* tetragonal CrAsO4 [I41md, no. 109]: r2SCAN+U bulk modulus 223 GPa
* cubic Ti2Sc2O7 [Fd-3m, no. 227]: r2SCAN+D4 bulk modulus 214 GPa
* monoclinic WGdO4Cl [C2/m, no. 12]: r2SCAN+U bulk modulus 75 GPa
* RhPd15B8 [Cm]: DFT (r2SCAN) bulk modulus 186 GPa
* Pt5AgSi [P4/mmm]: DFT (r2SCAN) bulk modulus 218 GPa
* hexagonal Fe3ScSi2 [P6/mmm, no. 191]: DFT (r2SCAN) bulk modulus 151 GPa
* rhombohedral Ti3HfN4 [R-3m, no. 166]: DFT (r2SCAN) bulk modulus 283 GPa
* Ge(TeO3)2 [P21/c]: r2SCAN+rVV10 bulk modulus 42 GPa